compound	symmetry	case	theory	result
monoclinic V2SnO7	P21	neutral O vacancy, O-rich	DFT (r2SCAN)	E_form 4.1 eV
orthorhombic Co2MnNb	Imm2	(112) surface	DFT (r2SCAN)	surface energy 2.3 J/m2
rhombohedral ZnCu5Pd4	R3m	-	DFT (r2SCAN)	formation energy from the elements -0.2 eV atom⁻¹
hexagonal Sn2CdIr6B3	P-62m	(0001) surface, slab: large	DFT (r2SCAN)	H adsorption energy (r2SCAN) -0.54 eV; S adsorption energy (r2SCAN) -1.64 eV; E_ads(H) − E_ads(S) (r2SCAN) 1.10 eV